First-principles data

[r²SCAN] isokite (CaMgPO4F), +1.12% shear strain between [100] and [010]: mean nearest-neighbour distance = 1.713 angstrom, smallest first-neighbour distance of magnesium = 1.878 angstrom, longest Mg–X distance (X = first-shell neighbor) = 2.127 angstrom